compound & symmetry & case & functional & calculated VBM–CBM gap [eV] & expt. \\
\hline
wurtzite CdSe & - & at 2 GPa & r²SCAN0 & 2.78 & CdSe (P63mc) at ambient pressure: band gap = 1.7 eV (bulk) \\
AlGa$_{2}$As$_{3}$ & Cc, monoclinic & - & HSE06@PBE & 1.35 & - \\
MoWS$_{2}$Te$_{2}$ & P3m1, trigonal & +1.5% equibiaxial strain in (0001), other strain components zero & PBE0@PBE & 1.14 & - \\
InAgI$_{2}$ & I4/mcm, tetragonal & +2% equibiaxial strain in (110), other strain components zero & DFT-r2SCAN & 1.24 & - \\